Simulation summary

Calculations on Nb6CuBi4Te10 [I-43m, #217] with r2SCAN+rVV10 yield a density of 9.06 g/cm³, a cohesive energy of 4.12 eV/atom and a states at Fermi level of 0.342 per eV per atom.

With anisotropic Eliashberg theory in r2SCAN, we obtain for RhMg3Y [P2_1/m, #11] a superconducting temperature by anisotropic Eliashberg theory in r2SCAN, with any correction for spin-orbit coupling of 0.0 K.

Calculations on Ba2SrMgTe2S3 [P21/m] with r2SCAN+rVV10 yield a bulk modulus of 32 GPa.

With r2SCAN+U, we obtain for Na2Fe4CrV5O16 [C2221] a largest atomic moment of 3.73 μB, a magnetisation of 0.27 T and a lead of parallel spins over the best other order of -161 meV per magnetic atom.